First-principles data

With r2SCAN meta-GGA, we obtain for IrMnCaGe2 (No. 119) a volume of 17.8 Å³/atom. Calculations on the (1 1 0) facet of Mo2V9 (No. 12) (4.0 Å film) with r2SCAN meta-GGA yield a surface energy of 2.87 J/m2. Calculations on the (0 1 0) facet of In2HgCu2S5 (No. 8) (3.9 Å film) with HSE06 hybrid DFT yield an electron affinity of 3.79 eV. With DFT (PBEsol), we obtain for the (0 0 1) facet of Bi4Y5S (No. 87) (12.3 Å film) a work function of 3.72 eV. With DFT (PBEsol), we obtain for Cu3AuPd2 (No. 123) a volume of 13.3 Å³/atom. Calculations on the (1 0 0) facet of Nb5HfC4 (No. 12) (6.6 Å film) with r2SCAN meta-GGA yield a work function of 4.09 eV. Calculations on Al5Co4Rh (No. 123) with r2SCAN meta-GGA yield a volume of 11.7 Å³/atom. Calculations on Cs2MnBr6 (Fm-3m) with r2SCAN meta-GGA yield a lattice constant a of 10.75 Å.